Computed values

Compound  Space group  Method  Result
BiLa<sub>6</sub>P<sub>2</sub>Se<sub>3</sub>  C2/m  r2SCAN+rVV10  states at Fermi level with spin-orbit coupling 0.39 per eV per atom
BiAs<sub>3</sub>Se<sub>6</sub>  P2<sub>1</sub>/m  r2SCAN+rVV10  shear modulus 12.2 GPa; Young's modulus 32.1 GPa; Poisson ratio 0.32; density 5.86 g/cm³; hydrostatic bulk modulus 26.2 GPa; universal anisotropy index 8.5